DFT results

We ran LDA on the (11-20) surface of MgSc4AgZn2 (R-3m) (4.8 Å film) and found that its density of states within about 0.2 eV of the Fermi level is 1.403 states/eV per atom.
When a slab cut parallel to the (10-10) plane of Mo2Zn (t_film ≈ 12 Å, surface ∥ parent {211}_cubic) is calculated with WC, the work function is 3.96 eV.
When NaCl-type cadmium sulphide is calculated with PET-OMat-S (machine-learned potential), the bulk modulus is 66 GPa. In the lab, CdS (P63mc) shows a bulk modulus of 64.3 GPa.
When a (111) film of Rb2ZrBr6 (about 12 Å thick (on the ordered crystal's own axes), with K for the outermost Rb) is calculated with HISS, the theoretical band gap is 4.47 eV.
We ran r2SCAN+rVV10 on monoclinic Ba3NiRu2Ir3Sb4As2 (C2) (remark: doubtful: it includes the strain energy of another functional's geometry) and found that its formation energy is -0.60 eV/atom.
When a (100)-oriented surface of tetragonal CaIr2GaSi (P4/nmm) (t_film = 4.1 Å) is calculated with LDA (remark: doubtful), the density of states within about 0.2 eV of the Fermi level is 0.497 states/eV per atom.
When a neutral B interstitial in CoAl11 (P-3m1) (48-atom cell) is calculated with r²SCAN, the density of states within about 0.4 eV of the Fermi level is 0.409 states/eV per atom, the spin polarisation near the Fermi level is -12.94 % and the largest spin moment on one atom is 1.157 μB.
When triclinic Mg7InCu2Ga2 (P1) (intermediate pair) is calculated with r2SCAN+rVV10, the density of states within about 0.4 eV of the Fermi level is 0.337 states/eV per atom.
When Rb2Cu2ZrS4 (C2/m) is calculated with HSE, the theoretical band gap is 0.90 eV.
When neutral Hf on the Al site (next to 3 Al, 8 Co and 3 Hf) in trigonal HfCo3Al2 (P-3m1) (36-atom cell, μi = μi(pure element)) is calculated with PET-OMat-S (machine-learned potential), the formation energy is 0.77 eV.
We ran r2SCAN+SOC on a (10-10)-oriented surface of hexagonal Mg3Y3Ir2Au (P-62m) (t_film = 6.4 Å) and found that its density of states within about 0.2 eV of the Fermi level is 0.539 states/eV per atom.
We ran HSE12 on a (001)-oriented surface of orthorhombic thallium(I) triiodide (TlI3) (Pnma) (t_film = 19.1 Å) and found that its theoretical band gap is 2.94 eV.
When neutral La on the Ca site (site 1 of 2) in tetragonal Ca3LaSn12 (P4/mmm) (supercell size: 32 atoms) is calculated with AM05, the density of states within about 0.4 eV of the Fermi level is 0.478 states/eV per atom.
We ran LDA on a (100)-oriented surface of monoclinic Tl2HSBr (P21/m) (t_film = 6.0 Å) (remark: doubtful: it includes the strain energy of another functional's geometry) and found that its surface energy is 0.19 J/m2.
When rhombohedral cadmium metastannate (CdSnO3) (R3c) is calculated with PBEsol+D3 (remark: doubtful: it includes the strain energy of another functional's geometry), the formation energy is -1.54 eV/atom.
When Sc4AsS3 (I4/mmm) is calculated with GGA-PBEsol, the formation energy is -1.88 eV/atom.